monoclinic ordered Hf0.6Zr0.4N in C2/m, oxygen substituting for nitrogen (next to 6 Hf), site fraction 1/15 by revPBE (remark: doubtful: it includes the strain energy of another functional's geometry) => substitution energy E_sub -0.7 eV
antifluorite Li2Se in Fm-3m, chlorine substituting for selenium, site fraction 1/16 by PW91 (remark: doubtful: it includes the strain energy of another functional's geometry) => substitution energy E_sub 1.3 eV
RbBi2 in Fd-3m, Cs substituting for Rb, 1 in 8 by r²SCAN => substitution energy E_sub 0.0 eV
orthorhombic RuPtO4 in Cmmm, chlorine substituting for oxygen (next to 1 Pt and 2 Ru), site fraction 1/16 by PBEsol => substitution energy E_sub 2.5 eV
trigonal SrGaGeH in P3m1, sodium substituting for strontium, site fraction 1/9 by PET-MAD-S 1.6 (machine-learned potential) => substitution energy E_sub 1.7 eV
orthorhombic Re2MoO9 in Cmmm, phosphorus substituting for oxygen (site 3 of 4), site fraction 1/18 by WC (remark: doubtful: it includes the strain energy of another functional's geometry) => substitution energy E_sub 7.2 eV
tetragonal CaN2 in I4/mmm, boron substituting for nitrogen, site fraction 1/16 by LAK (remark: doubtful: it includes the strain energy of another functional's geometry) => substitution energy E_sub 0.0 eV
trigonal Mg3Zn3S5Se in P3m1, mercury substituting for zinc (site 3 of 3), site fraction 1/9 by PET-MAD-S 1.6+D3(BJ) (machine-learned potential) => substitution energy E_sub 1.5 eV
orthorhombic TiMoCo in Ima2, zinc substituting for cobalt, site fraction 1/8 by PBEsol => substitution energy E_sub 0.9 eV
AgHF2 in R-3m, Cd substituting for Ag, 1 in 8 by PBEsol => substitution energy E_sub -1.0 eV
4H-SnS2, oxygen substituting for sulfur (site 2 of 2), site fraction 1/16 by optB88-vdW (remark: doubtful: it includes the strain energy of another functional's geometry) => substitution energy E_sub -1.0 eV
CuPt-ordered GaAs0.5Sb0.5 in R3m, germanium substituting for arsenic, site fraction 1/7 by PBE+D3 (remark: doubtful: it includes the strain energy of another functional's geometry) => substitution energy E_sub 0.7 eV
monoclinic HfTaSe2Te2 in Pm, bromine substituting for selenium (next to 2 Hf and 1 Ta), site fraction 1/8 by LDA (remark: doubtful: it includes the strain energy of another functional's geometry) => substitution energy E_sub -0.3 eV
trigonal WCrS2Se2 in P3m1, nitrogen substituting for sulfur (next to 3 Cr), site fraction 1/8 by rev-vdW-DF2 => substitution energy E_sub 1.7 eV
CoNiSn4 in P4/mmm, Ag substituting for Ni, 1 in 4 by MACE-MPA-0 (machine-learned potential) => substitution energy E_sub 1.0 eV
rock-salt ZrN in Fm-3m, C substituting for N, 1 in 16 by LDA (remark: doubtful: it includes the strain energy of another functional's geometry) => substitution energy E_sub 2.3 eV
cubic ordered HgTe0.75Se0.25 in P-43m, sulfur substituting for selenium, site fraction 1/4 by vdW-DF-cx (remark: doubtful: it includes the strain energy of another functional's geometry) => substitution energy E_sub 0.0 eV
trigonal SiC in P3m1, boron substituting for carbon (site 3 of 5), site fraction 1/20 by PBEsol+D3 (remark: doubtful: it includes the strain energy of another functional's geometry) => substitution energy E_sub 2.1 eV
rhombohedral CoNiSi4 in R-3m, tin substituting for silicon (10-fold site), site fraction 1/16 by LDA => substitution energy E_sub 1.7 eV
trigonal TaGeSi in P3_212, vanadium substituting for tantalum, site fraction 1/9 by LAK (remark: doubtful: it includes the strain energy of another functional's geometry) => substitution energy E_sub 0.2 eV
trigonal Hf2SSe2Te in P3m1, arsenic substituting for tellurium, site fraction 1/4 by r²SCAN+D3(BJ) => substitution energy E_sub 1.0 eV
trigonal ordered Cd0.5Zn0.5S in P3m1, tellurium substituting for sulfur (next to 1 Cd and 3 Zn), site fraction 1/18 by PET-OMAD-S (machine-learned potential) => substitution energy E_sub 0.8 eV
Zn2SSe in Pmn21, Br substituting for S, 1 in 8 by PBE+D3(BJ) (remark: doubtful: it includes the strain energy of another functional's geometry) => substitution energy E_sub 1.8 eV
Ag3Cu3AlSn in Pm, Zn substituting for Cu (site 1 of 3), 1 in 12 by PBEsol (remark: doubtful: it includes the strain energy of another functional's geometry) => substitution energy E_sub -0.2 eV
alpha-Si3N4 in P31c, germanium substituting for silicon (site 2 of 2), site fraction 1/12 by r²SCAN (remark: doubtful: it includes the strain energy of another functional's geometry) => substitution energy E_sub 2.8 eV
orthorhombic Be3CuO4 in Amm2, nitrogen substituting for oxygen (next to 4 Be), site fraction 1/16 by PBE => substitution energy E_sub 5.4 eV
rhombohedral ordered In0.5Ga0.5Te in R-3m, tin substituting for gallium, site fraction 1/7 by r²SCAN => substitution energy E_sub 0.1 eV
Ga5AlAs3Sb3 in R3, Fe substituting for Ga (site 3 of 3), 1 in 10 by PBEsol => substitution energy E_sub 1.7 eV
monoclinic ScInSi2O7 in C2, cadmium substituting for indium, site fraction 1/4 by r²SCAN => substitution energy E_sub 3.3 eV
Sb3TeSe2 in P-3m1, S substituting for Te, 1 in 8 by PET-OMat-S+D3(BJ) (machine-learned potential) => substitution energy E_sub -0.2 eV
tetragonal Hf3TiC2N2 in P4mm, sulfur substituting for nitrogen (next to 2 Hf and 4 Ti), site fraction 1/8 by PBE => substitution energy E_sub 1.1 eV
trigonal InGa3Te2Se2 in P3m1, tin substituting for gallium (next to 1 Ga and 3 Se), site fraction 1/12 by PBE+D3 (remark: doubtful: it includes the strain energy of another functional's geometry) => substitution energy E_sub 1.1 eV